First-principles data

We ran PET-MAD-S 1.6 (machine-learned potential) on SnZn4Se5 [I4/mmm] (at 10 GPa) and found that its volume per atom is 18.4 Å³ per atom.